Simulation summary

DFT (r2SCAN) predicts that a Zn atom (bonded to 4 O and 1 H; to 4 O without the defect; 1.97 Å from the defect) at an O vacancy holding two H (charge 0; as two H on metals; the missing O was bonded to 1 In, 1 Ga and 2 Zn; nearest metals In at 2.1 Å, Zn at 2.1 Å, Zn at 2.1 Å, Ga at 2.5 Å and Zn at 3.4 Å) in amorphous indium gallium zinc oxide with an atomic ratio of In:Ga:Zn = 1:1:2 (remark: such values missed their lab check; a learned potential made the glass) has a quadrupole coupling C_Q of ⁶⁷Zn of -7.3 MHz and a field-gradient asymmetry η of 0.51.
rev-vdW-DF2 gives the reaction Ni(dmap)2* → Ni(dmap)* + dmap* on Ni/Si-terminated NiSi(111) precovered with 2.6 Si per nm² (1.54 nm² cell, dmap: 1-dimethylamino-2-propoxide) (remark: this method missed its lab check on clean surfaces' barriers; the path may rise further; only an estimate, as no saddle converged) an activation barrier from the adsorbed reactant of 0.17 eV and an energy of the transition state relative to the gas-phase reactant of -1.67 eV.